1. orthorhombic antimony selenide (Pnma), temperature: 600, bands: hse06, carriers: electrons, doping: 19: strained cells' levels (r2SCAN, without spin-orbit coupling) deformation potential Ξ of the conduction band 2.6 eV
2. NNbV (P4/nmm): DFT-PBEsol total magnetic moment per atom 0.00 μB/atom